Calculated properties

BrLa2NO (C2/m, no. 12) by r2SCAN + SOC => valence-band spin splitting Δ_v 0.00 meV, spin-splitting parameter α of the valence band 0.00 eV Å, CB spin splitting 0.00 meV, k-linear conduction-band spin-splitting coefficient 0.00 eV Å
SrMgF4 (strontium magnesium tetrafluoride) (Cmcm, no. 63) by r2SCAN + SOC => valence-band spin splitting Δ_v 0.00 meV, spin-splitting parameter α of the valence band 0.00 eV Å, CB spin splitting 0.00 meV, k-linear conduction-band spin-splitting coefficient 0.00 eV Å
ITeZn (C2/m, no. 12) by r2SCAN + SOC => valence-band spin splitting Δ_v 0.00 meV, spin-splitting parameter α of the valence band 0.00 eV Å, CB spin splitting 0.00 meV, k-linear conduction-band spin-splitting coefficient 0.00 eV Å
BiLi4S8Y3 (R-3m, no. 166) by r2SCAN + SOC => valence-band spin splitting Δ_v 0.00 meV, spin-splitting parameter α of the valence band 0.00 eV Å, CB spin splitting 0.00 meV, k-linear conduction-band spin-splitting coefficient 0.00 eV Å
ordered Ge0.5Si0.5 (P-6m2, no. 187) by r2SCAN + SOC => valence-band spin splitting Δ_v 0.00 meV, CB spin splitting 1 meV
AuCl2K (R-3m, no. 166) by r2SCAN + SOC => valence-band spin splitting Δ_v 0.00 meV, spin-splitting parameter α of the valence band 0.00 eV Å, CB spin splitting 0.00 meV, k-linear conduction-band spin-splitting coefficient 0.00 eV Å
C6H14N4 (C2/c, no. 15) by r2SCAN + SOC => valence-band spin splitting Δ_v 0.00 meV, spin-splitting parameter α of the valence band 0.00 eV Å, CB spin splitting 0.00 meV, k-linear conduction-band spin-splitting coefficient 0.00 eV Å
BaPdF6 (barium hexafluoropalladate(IV)) (R-3m, no. 166) by r2SCAN + SOC => valence-band spin splitting Δ_v 0.00 meV, spin-splitting parameter α of the valence band 0.00 eV Å, CB spin splitting 0.00 meV, k-linear conduction-band spin-splitting coefficient 0.00 eV Å